At the r2SCAN ΔSCF on r2SCAN+rVV10 geometries level, an O atom (bonded to 2 H, and to Cu of the surface) of intact adsorbed H2O on bare Cu(100) surface (adsorbate coverage of 0.99 per nm²) (remark: not checked against measurements) shows a core-level O 1s binding-energy shift (relative to O bonded to 2 H in gaseous H2O, after adding the adsorbate-free surface's work function) of -1.93 eV, an initial-state part of the O 1s shift (relative to O bonded to 2 H in gaseous H2O, after adding the adsorbate-free surface's work function) of 1.90 eV and a final-state (screening) part of the O 1s shift (relative to O bonded to 2 H in gaseous H2O, after adding the adsorbate-free surface's work function) of -3.83 eV. At the rev-vdW-DF2//r2SCAN+rVV10 level, the reaction As(CH3)3(g) → As(CH3)2* + CH3* (dissociative adsorption; As(CH3)2 goes to the As atom and CH3 to the Ga atom) at two bonded surface atoms (bare Ga and bare As) on clean GaAs (110) (1.35 nm² supercell) (remark: r2SCAN+rVV10 missed its lab check on barriers; a higher saddle may lie on the way; a lower path may exist) shows an activation barrier (from the adsorbed state) of 2.34 eV, a transition-state energy (relative to the separated reactants) of 1.40 eV and a reverse barrier of 2.26 eV. At the DD-r2SCAN level, C on La's site in hexagonal La2O3 (space group P-3m1) (net spin 0 μB at charge +1 and 1 μB at charge 0) (remark: one charge is never the lowest (negative U); from an extrapolated curve; such values missed their lab check) shows a relaxation energy (charge 0, from the geometry of charge +1) of 1.14 eV and a Huang Rhys factor (charge 0, from the geometry of charge +1) of 38. At the RPBE//r2SCAN+rVV10 level, the reaction HBr(g) → HBr(surface, split or whole) on initially clean rutile GeO$_2$(110) with 2.8 adsorbed HBr molecules per nm² (1.07 nm² supercell) (remark: not checked against measurements; sensitive to the slab's thickness) shows a mean reaction energy (from zero up to this coverage) of -0.94 eV and a mean reaction energy (from 1.9 per nm² up to this coverage) of -0.89 eV. At the PBEsol ΔSCF on r2SCAN+rVV10 geometries level, a C atom (bonded to 2 F and C) of intact adsorbed hexafluorobutadiene on hydroxyl-covered monoclinic ZrO$_2$($\bar{1}$11) with a bridging OH density of 4.5 × 10¹⁴ cm⁻² (adsorbate coverage of 0.75 per nm²) (remark: not checked against measurements) shows a core-level C 1s binding-energy shift (relative to C bonded to 2 F and C in gaseous C4F6) of -1.91 eV. According to RPBE//rev-vdW-DF2, SiH$_3$N(CH$_3$)$_2$* → N(CH$_3$)$_2$* + SiH$_3$* on the Mo/Si-terminated tetragonal MoSi$_2$(110) surface (remark: not checked against measurements) has a reaction energy (each species adsorbed separately) of 0.09 eV. At the G0W0@ωB97X-D3(BJ)//ωB97X-D3(BJ) level, gaseous GeH2(OMe)2 (name: dimethoxygermane) shows a binding energy of occupied level 7 (counted from the highest, with levels of like energy grouped) of 15.5 eV, a binding energy of occupied level 8 (counted from the highest, with levels of like energy grouped) of 15.9 eV, a binding energy of occupied level 9 (counted from the highest, with levels of like energy grouped) of 16.0 eV and a binding energy of occupied level 10 (counted from the highest, with levels of like energy grouped) of 18.7 eV. At the one-shot HSE06 on r2SCAN+rVV10 orbitals and geometries level, a free-standing (101) film of 6 cation layers cut from tetragonal (P42/nmc) ZrO2 (indexed on a 3.6 × 3.6 × 5.2 Å cell, bare, doped with 1 Hf for Zr per 45 Å² cell, dopants in the middle layers) (remark: not checked against measurements) shows a solution energy (taking up monoclinic HfO2 and giving off monoclinic ZrO2) of 0.063 eV per Hf. According to PBE0-D3(BJ)//ωB97X-D3(BJ), the gas-phase ligand exchange between Ir(hfac)(CO)$_2$ and Al(CH$_3$)$_3$ yielding Ir(CH$_3$)(CO)$_2$ and Al(hfac)(CH$_3$)$_2$ (hfac: hexafluoroacetylacetonate) (remark: not checked against measurements) has an activation enthalpy at 298 K (from separated reactants, singlet path) of 9.9 kJ/mol. At the DFT (r2SCAN) level, an O atom (bonded to 2 In and 1 Ga; 3.62 Å from the defect) at an O vacancy (charge +2; the missing O was bonded to 2 In and 2 Ga; nearest metals Ga at 2.2 Å, Ga at 2.3 Å, In at 2.3 Å, In at 2.4 Å and Ga at 3.6 Å) in amorphous In-Ga mixed oxide with a molar In-to-Ga ratio of 3:1 (remark: not checked against measurements; a learned potential made the glass; without the cell's charged background, about 0.2 eV higher per unit of positive charge; with the core hole its sign may differ) shows an initial-state O 1s binding-energy shift (relative to its element's mean in the defect-free film) of 0.11 eV and an initial-state O 1s binding-energy shift (relative to the same atom without the defect) of 0.02 eV. According to DFT (r2SCAN), K migration by the vacancy mechanism in WC (space group P-6m2) (on W's site, paired with a vacancy of W) (remark: not checked against measurements; may not be converged with the cell's size) has a solute-vacancy binding energy (positive if they attract) of 2.84 eV. At the r2SCAN on HSE06 geometries level, Sc on Al's site next to Zr on Al's site in wurtzite AlN (space group P63mc) (charge -1, spin 1, about Cs symmetry) shows a net spin on all the Al atoms of 0.28 electrons, a net spin on all the N atoms of 0.44 electrons, a net spin on all the Sc atoms of 0.46 electrons and a net spin on all the Zr atoms of 0.83 electrons. At the DFT (r2SCAN) level, a Ga atom (bonded to 4 O; 3.19 Å from the defect) at an O vacancy (charge +2; the missing O was bonded to 4 Ga; nearest metals Ga at 2.1 Å, Ga at 2.3 Å, Ga at 2.4 Å, Ga at 2.7 Å and Ga at 3.1 Å) in amorphous In-Ga mixed oxide with a molar In-to-Ga ratio of 1:5 (remark: not checked against measurements; a learned potential made the glass; includes a lasting rearrangement of the glass; without the cell's charged background, about 0.2 eV higher per unit of positive charge; with the core hole its sign may differ) shows an initial-state Ga 1s binding-energy shift (relative to its element's mean in the defect-free film) of 0.52 eV and an initial-state Ga 1s binding-energy shift (relative to the same atom without the defect) of 0.10 eV. According to optB88-vdW//rev-vdW-DF2, IrCl₃ adsorbed on Si-terminated IrSi(011) (axes b < a < c) with 12.7 H per nm² adsorbed beforehand (1.57 nm² cell) (remark: the same calculation in rev-vdW-DF2 missed its lab check on clean surfaces; it may split as it lands) has an adsorption energy (negative if bound) of -3.93 eV. According to RPBE//rev-vdW-DF2, adsorbed SiCl$_3$F on Si/Ti-terminated Ti$_5$Si$_3$(0001) (remark: the same calculation in rev-vdW-DF2 missed its lab check on binding energies; the program warned about an electronic state) has a harmonic free energy of adsorption at 10 Pa (200 °C) of 0.24 eV, a harmonic free energy of adsorption at 10 Pa (300 °C) of 0.49 eV and a harmonic free energy of adsorption at 10 Pa (400 °C) of 0.74 eV. According to harmonic transition-state theory on RPBE//rev-vdW-DF2, the reaction H2* → 2 H* on Al-terminated RuAl(100) precovered with 7.4 CH3 per nm² (supercell area of 1.07 nm²) (remark: a stray imaginary mode, so a lower structure may lie near) has a log10 of the forward rate constant in s⁻¹ (200 °C) of -3.5, a log10 of the forward rate constant in s⁻¹ (300 °C) of -1.3 and a log10 of the forward rate constant in s⁻¹ (400 °C) of 0.2.